When Mn replacing Ti in tetragonal strontium titanate (charge 0, spin 3/2, about C1 symmetry, nucleus: O with 1 Mn at 1.88 Å, 1 Ti at 2.04 Å and 3 Sr at 2.65 to 2.78 Å, 1.88 Å from the atom with the most spin) is calculated with PBEsol on HSE06 geometries (remark: some of the distortion may be the host's own; its structure isn't quite that of the measured centre), the ¹⁷O A_iso is 0.03 MHz, the ¹⁷O anisotropic HFCC A_aniso (A∥ = A_iso + 2A_aniso) is 3.36 MHz, the electric quadrupole interaction constant eQV_zz/h of O-17 is -4.15 MHz and the N↑ − N↓ in the atom's Voronoi cell is 0.062 electrons.

We ran r²SCAN+rVV10//rev-vdW-DF2 on AlH(CH3)2_ad → AlH(CH3)_ad + CH3_ad on F-precovered Al3Ti(110) (Al-term., 15.0 F_ad/nm²) (slab area 1.4 × 10⁻¹⁴ cm² per cell) (remark: the same calculation in rev-vdW-DF2 missed its lab check on clean surfaces' barriers; the layer has a lower arrangement that the search missed; the barrier may be too high, as the path starts above the reactants' lowest state; the saddle has no imaginary mode on a rigid slab; the surface itself rearranges; the layer rearranges into a higher form than its reference, and a lower one may exist; may include a further rebuilding of the surface; the saddle is mainly another motion than the bond's breaking) and found that its transition-state level on the energy profile, with the gas-phase reactant as zero is 0.46 eV.

We ran ωB97M-V/C-PCM//B3LYP-D4 on HF-mediated Ge–O bond breaking with H3O⁺ participation in the oxidized-SiGe model compound GeF3-OSiH3 in water (associative route in 1 M pre-associated etchant with 3 extra explicit solvent waters) (remark: this method missed its lab check; the vibrations don't confirm a saddle) and found that its effective activation Gibbs energy at 25 °C (maximum rise above the lowest preceding minimum, reactants included) is 44.4 kJ/mol and its log10 of the Eyring rate constant per bond (s⁻¹) at 25 °C and 1 M preassociated etchant is 5.0.

When the aqueous cleavage of the Si-Si bond of Si(SiH3)3-SiH3 (a cluster model of silicon) by OH⁻ (3 further explicit waters, etchant at 1 mol/L, associative path) is calculated with ωB97M-V/C-PCM//B3LYP-D4 (remark: this method missed its lab check; no saddle was found, so a constrained structure stands in for it; in ωB97M-V/SMD it lies below a neighboring minimum, so is no barrier from that side), the free energy of the second transition state (Si–Si bond breaking) with respect to the isolated reactants at 25 °C is 32.8 kJ/mol.

We ran hybrid DFT (HSE06) on As replacing Se in orthorhombic antimony selenide (Pnma) (at the 4c position, 5 × Sb at ⟨d⟩ = 3.00 Å, Δμ = 0 for every species exchanged, relative to its elemental phase) (remark: an unsure finite-size correction; not checked against measurements) and found that its formation energy in the +5 charge state with the Fermi level at the valence band maximum is -1.08 eV.

When the band of the symmetric C-H stretch of CH2 bonded to C and Ir (one mode per cell) at the reacting site after the step ZnEt* → Zn* + Et* (earlier: ZnEt2 dissociates at its bond to Et) on clean Ir(111) surface (computational cell 1.0 nm² in area) is calculated with r²SCAN+rVV10 (remark: not checked against measurements; noisy force constants; the product may have lower forms), the infrared intensity per cell for polarization perpendicular to the surface is 0.2 km/mol.

When K replacing Ge in ordered GeSe0.25S0.75 (P-1) (ordered alloy, Wyckoff position 2i, coordinated by 3 S at an average distance of 2.44 Å) is calculated with r²SCAN+rVV10, the nearest-neighbour distance d_NN of K (neighbour: S), charge -1 is 2.98 Å and the displacement of K from the lattice site in charge state -1 is 0.49 Å.

We ran DFT (r2SCAN) on an O atom (bonded to 4 In; 3.42 Å from the defect) at an O vacancy (charge +2; the missing O was bonded to 4 In; nearest metals In at 1.8 Å, In at 2.4 Å, In at 2.9 Å, In at 3.0 Å and Zn at 3.2 Å) in amorphous In-Zn oxide (In:Zn = 5:1) (remark: such values missed their lab check; a learned potential made the glass) and found that its C_Q(¹⁷O) is 3.14 MHz and its electric field gradient asymmetry parameter is 0.77.